Computed values

Task: estimate the PBEsol result for Sn₂NiCu₂Ag₃ (#38).
Answer: first-shell Cu bond distance (max.) 3.101 angstrom

Task: estimate the r2SCAN result for GaAlCu₂O₄ (#44).
Answer: first-shell Cu bond distance (max.) 1.864 angstrom

Q: What does LDA give for Li₂CuO₂ (lithium cuprate) (#15) ([100] axis strained uniaxially by -1.5%)?
A: The first-shell Cu bond distance (max.) is 1.814 angstrom.

Task: estimate the PBEsol result for Al₇Cu (#12) (at 3 GPa).
Answer: first-shell Cu bond distance (max.) 2.779 angstrom and relative volume variation -3.045 %

Task: estimate the r2SCAN result for Sn₂Cu₃Ni₃ (#6) ([100] axis strained uniaxially by +2%).
Answer: first-shell Cu bond distance (max.) 2.920 angstrom and average Poisson strain -0.711 %

Task: estimate the PBEsol result for AuCuSn2 (Imm2) (-1.5% uniaxial strain along [010]).
Answer: first-shell Cu bond distance (max.) 2.832 angstrom and average Poisson strain 0.428 %

Task: estimate the PBEsol result for Cu2FeSiTe4 (Fmm2) (+1.6% biaxial strain in the (001) plane).
Answer: first-shell Cu bond distance (max.) 2.539 angstrom and strain component in the direction normal to (001) -1.926 %

Task: estimate the PBEsol result for InCuAsCl (#24) (-1% equibiaxial strain in (100)).
Answer: first-shell Cu bond distance (max.) 2.416 angstrom and strain component in the direction normal to (100) 1.255 %